First-principles data

Ti8SnBi2 in C2/m
functional: r2SCAN
enthalpy of formation: -0.2 eV/atom

BaIn(AsO4)2 in C2/m
functional: r2SCAN
enthalpy of formation: -1.7 eV/atom

Ba2CuSb2 in C2/m
functional: r²SCAN+rVV10
enthalpy of formation: -1.0 eV/atom

CaRuRhP2 in I-4m2
functional: r2SCAN
enthalpy of formation: -1.0 eV/atom

La2ZrPt3Ge4 in P-4m2
functional: r2SCAN
enthalpy of formation: -1.0 eV/atom

Ba2Cu2IrO6 in C2/m
functional: r²SCAN+U
enthalpy of formation: -1.7 eV/atom

Na3Tl3VCl8 in R-3m
functional: r²SCAN+U+rVV10
enthalpy of formation: -1.6 eV/atom

In2UBr4Cl2 in C2/m
functional: r²SCAN+U
enthalpy of formation: -1.4 eV/atom

AcAg2Ge2 in I4/mmm
functional: r2SCAN
enthalpy of formation: -0.5 eV/atom

MnIrGa in P-62m
functional: r2SCAN
enthalpy of formation: -0.5 eV/atom

Mg6Pd5Bi in Immm
functional: r2SCAN
enthalpy of formation: -0.6 eV/atom

SbI2Cl in Imm2
functional: r²SCAN+rVV10
enthalpy of formation: -0.6 eV/atom

Ca2Al2Hf2O9 in Pbcn
functional: r2SCAN
enthalpy of formation: -3.5 eV/atom

open-framework Si (Si24)
functional: r2SCAN
enthalpy of formation: 0.0 eV/atom

Y2NiGa7 in P4mm
functional: r2SCAN
enthalpy of formation: -0.5 eV/atom

K6H3ClF2 in C2/m
functional: r2SCAN
enthalpy of formation: -1.5 eV/atom

Rh2AuSi4 in R-3m
functional: r2SCAN
enthalpy of formation: -0.4 eV/atom

HgICl2 in P-1
functional: r²SCAN+rVV10
enthalpy of formation: -0.6 eV/atom

Mg3Rh3Ga2B in P-62m
functional: r2SCAN
enthalpy of formation: -0.5 eV/atom

KNaSi2O5 in P21/c
functional: r2SCAN
enthalpy of formation: -2.7 eV/atom

BaIn11Sn in C2/m
functional: r2SCAN
enthalpy of formation: -0.1 eV/atom

LaNbGe in I4/mmm
functional: r2SCAN
enthalpy of formation: -0.6 eV/atom

MoRhIr4 in Cmmm
functional: r2SCAN
enthalpy of formation: -0.2 eV/atom

RuZnSb6 in C2/m
functional: r²SCAN+rVV10
enthalpy of formation: 0.0 eV/atom